First-principles data

Crystal, Symmetry, Method, Remark, ΔE_f [eV per atom]
Ti2ZnAl3, "Cmmm, No. 65", hybrid DFT (HSE06), doubtful: it includes the strain energy of another functional's geometry, -0.44
HgZnTe2, "I-42d, No. 122", DFT (PBEsol), -, -0.27
Ni3CuSn3, "Cm, No. 8", TM, doubtful: it includes the strain energy of another functional's geometry, -0.18
Mg2LaPt, Cmcm, r²SCAN+SOC, doubtful: it includes the strain energy of another functional's geometry, -0.74